Computed values

GaAs(110) with 1 ML OH atop surface Ga and 1 ML H atop surface As (one per site), band of the bend of OH bonded to Ga (mixed with the rock of CH3 bonded to Si; the lower in wavenumber of 2 such; 2 modes per cell) at the reacting site after the step O-H* + SiMe3(NMe2) → O-SiMe3* + HNMe2, simulation cell of 1.4 nm² / rev-vdW-DF2 (remark: not checked against measurements; the product may have lower forms) / infrared intensity (per cell, field normal to the surface): 6.6 km/mol
clean In₀.₅Ga₀.₅As(110), surface In atom (bonded to 3 As, and to F of the adsorbate; 0.4 Å below the adsorbate-free surface's top heavy atom) beside reacted NF3 (split into F2N (on As) and F (on Ga and In)), adsorbed at an areal density of 0.69/nm² / PBEsol ΔSCF on r2SCAN+rVV10 geometries (remark: its lab check passed, but had no case like this; the alloy is an ordered stand-in; its calibration, in a metal, may not carry over; other products may be lower) / core-level In 3d5/2 binding energy (from the vacuum level of the adsorbate-free surface, calibrated to one measured line): 449.21 eV
gaseous Hf(SiH3)4, name: tetrakis(silyl)hafnium / binary-encounter-Bethe (BEB) theory on G0W0 levels//ωB97X-D3(BJ) (remark: not checked against measurements) / total electron-impact ionization cross section at 70 eV: 24.5 Å² / total electron-impact ionization cross section at 100 eV: 22.5 Å² / total electron-impact ionization cross section at 200 eV: 16.4 Å² / total electron-impact ionization cross section at 500 eV: 9.04 Å² / total electron-impact ionization cross section at 1000 eV: 5.34 Å²
Al3Hf (I4/mmm), free-standing 0.94 nm diameter [001] nanowire, D022 structure, 36 atoms per repeat, as Al27Hf9 / PBEsol + non-self-consistent spin-orbit coupling on rescaled r2SCAN geometries (remark: partly reconstructed from the ideal cut; a lower structure may have been missed) / density of states at the Fermi level: 0.535 states/(eV atom)